DFT results

Q: What does r2SCAN+rVV10 give for Ni4GeSi3 (Pm) (-0.75% uniaxial strain along [001])?
A: The computed bandgap energy is 0.0 eV.

As measured, unstrained SiC (2H, P63mc) has a band gap of 3.2 eV.
Task: estimate the GW (G0W0 from PBE) result for 2H-carborundum (P63mc) (+3% biaxial strain in the (0001) plane, other dimensions held).
Answer: computed bandgap energy 3.3 eV

Q: What does PW91 give for IrCo (R-3m) (-2.25% biaxial strain in the (0001) plane) (remark: not the ground state)?
A: The computed bandgap energy is 0.0 eV.

Task: estimate the HSE06 result for Pb5S4Te (I-4m2).
Answer: computed bandgap energy 0.9 eV

In the lab, unstrained InP (F-43m) shows a band gap of 1.34 eV (298 K).
Q: What does GLLB-SC give for zinc-blende indium monophosphide (-2% uniaxial strain along [110])?
A: The computed bandgap energy is 1.1 eV.

Measurements on K3Sb (P63/mmc) find a band gap of 1.1 eV (α).
Task: estimate the GGA-PBEsol result for K3Sb (P63/mmc).
Answer: computed bandgap energy 0.4 eV

Q: What does r²SCAN give for Sr3HfTi2O9 (Cmmm)?
A: The computed bandgap energy is 2.6 eV.

Q: What does GGA-PBEsol give for N2TiZr3 (Pm)?
A: The computed bandgap energy is 0.0 eV.

Q: What does HSE06 give for Al3GaN6Sc2 (Cm)?
A: The computed bandgap energy is 2.6 eV.

Task: estimate the r2SCAN+D3(BJ) result for a freestanding sheet of AsSSbTe2 (+3.2% biaxial strain in its plane).
Answer: computed bandgap energy 0.8 eV

Q: What does HSE06 give for HfO8Si2Zr (Pmmm)?
A: The computed bandgap energy is 3.6 eV.

In the lab, AlN (2H, P63mc) shows a band gap of 6.2 eV (300 K).
Q: What does GW (G0W0 from PBE) give for AlN (aluminium nitride) (P-6m2)?
A: The computed bandgap energy is 1.0 eV.